Task: estimate the a learned potential, harmonic, on a structure that the potential relaxed and DFT didn't result for tetragonal Sc4TiN5 in I4/mmm.
Answer: lowest Γ-point optical phonon frequency from a machine-learned potential (negative if imaginary) 171 1/cm, ML-potential frequency of the top Gamma-point phonon excluding the LO shift 646 1/cm, lowest cell-doubling zone-boundary phonon frequency (MLIP, imaginary modes shown as negative) 93 1/cm, imaginary soft-mode frequency from an ML potential (most negative value, 0 if none) 0 1/cm, upper limit of the phonon spectrum predicted by an ML potential 679 1/cm and ⟨ωph⟩ (ML potential) 399 1/cm

Q: What does a learned potential, harmonic, on a structure that the potential relaxed and DFT didn't give for tetragonal FeBi2 in I4/mcm?
A: The lowest Γ-point optical phonon frequency from a machine-learned potential (negative if imaginary) is 49 1/cm, the ML-potential frequency of the top Gamma-point phonon excluding the LO shift is 134 1/cm, the lowest cell-doubling zone-boundary phonon frequency (MLIP, imaginary modes shown as negative) is 41 1/cm, the imaginary soft-mode frequency from an ML potential (most negative value, 0 if none) is 0 1/cm, the upper limit of the phonon spectrum predicted by an ML potential is 135 1/cm and the ⟨ωph⟩ (ML potential) is 81 1/cm.

Task: estimate the a learned potential, harmonic, on a structure that the potential relaxed and DFT didn't result for orthorhombic ScTi3N4 in Cmmm.
Answer: lowest Γ-point optical phonon frequency from a machine-learned potential (negative if imaginary) 197 1/cm, ML-potential frequency of the top Gamma-point phonon excluding the LO shift 657 1/cm, lowest cell-doubling zone-boundary phonon frequency (MLIP, imaginary modes shown as negative) -77 1/cm, imaginary soft-mode frequency from an ML potential (most negative value, 0 if none) -77 1/cm and upper limit of the phonon spectrum predicted by an ML potential 657 1/cm

Task: estimate the a learned potential, harmonic, on a structure that the potential relaxed and DFT didn't result for orthorhombic Er3CSe2 in Immm.
Answer: lowest Γ-point optical phonon frequency from a machine-learned potential (negative if imaginary) 27 1/cm, ML-potential frequency of the top Gamma-point phonon excluding the LO shift 456 1/cm, lowest cell-doubling zone-boundary phonon frequency (MLIP, imaginary modes shown as negative) -11 1/cm, imaginary soft-mode frequency from an ML potential (most negative value, 0 if none) -21 1/cm and upper limit of the phonon spectrum predicted by an ML potential 476 1/cm

Q: What does a learned potential, harmonic, on a structure that the potential relaxed and DFT didn't give for orthorhombic Fe2WO6 in Pbcn?
A: The lowest Γ-point optical phonon frequency from a machine-learned potential (negative if imaginary) is 27 1/cm, the ML-potential frequency of the top Gamma-point phonon excluding the LO shift is 856 1/cm, the lowest cell-doubling zone-boundary phonon frequency (MLIP, imaginary modes shown as negative) is 22 1/cm, the imaginary soft-mode frequency from an ML potential (most negative value, 0 if none) is 0 1/cm, the upper limit of the phonon spectrum predicted by an ML potential is 856 1/cm and the ⟨ωph⟩ (ML potential) is 378 1/cm.

Q: What does a learned potential, harmonic, on a structure that the potential relaxed and DFT didn't give for orthorhombic Y3HgSe2 in Immm?
A: The lowest Γ-point optical phonon frequency from a machine-learned potential (negative if imaginary) is 71 1/cm, the ML-potential frequency of the top Gamma-point phonon excluding the LO shift is 199 1/cm, the lowest cell-doubling zone-boundary phonon frequency (MLIP, imaginary modes shown as negative) is 38 1/cm, the imaginary soft-mode frequency from an ML potential (most negative value, 0 if none) is 0 1/cm, the upper limit of the phonon spectrum predicted by an ML potential is 200 1/cm and the ⟨ωph⟩ (ML potential) is 135 1/cm.

Task: estimate the a learned potential, harmonic, on a structure that the potential relaxed and DFT didn't result for DyCo3Si2 in Imma.
Answer: lowest Γ-point optical phonon frequency from a machine-learned potential (negative if imaginary) 75 1/cm, ML-potential frequency of the top Gamma-point phonon excluding the LO shift 461 1/cm, lowest cell-doubling zone-boundary phonon frequency (MLIP, imaginary modes shown as negative) 49 1/cm, imaginary soft-mode frequency from an ML potential (most negative value, 0 if none) 0 1/cm, upper limit of the phonon spectrum predicted by an ML potential 473 1/cm and ⟨ωph⟩ (ML potential) 245 1/cm

Task: estimate the a learned potential, harmonic, on a structure that the potential relaxed and DFT didn't result for SiSeS in P21/c.
Answer: lowest Γ-point optical phonon frequency from a machine-learned potential (negative if imaginary) 58 1/cm, ML-potential frequency of the top Gamma-point phonon excluding the LO shift 601 1/cm, lowest cell-doubling zone-boundary phonon frequency (MLIP, imaginary modes shown as negative) 25 1/cm, imaginary soft-mode frequency from an ML potential (most negative value, 0 if none) 0 1/cm, upper limit of the phonon spectrum predicted by an ML potential 610 1/cm and ⟨ωph⟩ (ML potential) 269 1/cm